When the reaction O-[C3H9Si]* + Si2Cl6 → O-Si(SiCl3)Cl2* + [C3H9Si]Cl at a full inhibitor layer of (dimethylamino)trimethylsilane (bound by SiMe3(NMe2) + H* → SiC3H9* + C2H7N; 2.8 per nm²), less one molecule per cell, on amorphous SiO2 surface bearing 4.1 OH groups per nm² (supercell area 1.45 nm², p_gas = 10 Pa) is calculated with transition-state theory on ωB97M-V//r2SCAN+rVV10 (remark: not checked against measurements; a higher saddle may lie on the way; one patch of a glass that a learned potential made; the slab has a lower form; with estimated vibrations), the log10 k_fwd (k_fwd in s⁻¹, adsorbed reactant) at 400 °C is -5.8.
We ran transition-state theory on rev-vdW-DF2//r2SCAN+rVV10 on the reaction [C5H7O2]* + HfCp2Me2 → Me* + [C5H7O2]Hf(C5H5)2Me (HfCp2Me2 = bis(cyclopentadienyl)dimethylhafnium) at a full inhibitor layer of acetylacetone (enol) (bound by Hacac + NH2* → C5H7O2* + NH3; 3.4 per nm²), less one molecule per cell, on amorphous Si3N4 with 4.3 NH2 and 4.3 NH per nm² (1.16 nm² cell, gas at 10 Pa) (remark: not checked against measurements; from a constrained structure, not a true saddle; its edge-sharing tetrahedra may be unusually reactive; one patch of a glass that a learned potential made; the slab has a lower form; with estimated vibrations) and found that its log10 k_fwd (k_fwd in s⁻¹, adsorbed reactant) at 250 °C is -30.8.
We ran transition-state theory on rev-vdW-DF2//r2SCAN+rVV10 on the reaction Mo(CO)6 → Mo(CO)5* + CO at a full inhibitor layer of butylphosphonic acid (bound by BuPO3H2 + OH* → PC4H10O3* + H2O; 5.4 per nm²), less one molecule per cell, on amorphous Al2O3 surface bearing 7.2 OH groups per nm² (supercell area 1.11 nm², p_gas = 10 Pa) (remark: not checked against measurements; from a constrained structure, not a true saddle; one patch of a glass that a learned potential made; the reference layer relaxed to a lower form; the slab has a lower form; with estimated vibrations) and found that its log10 k_fwd (k_fwd in s⁻¹, adsorbed reactant) at 250 °C is -38.0.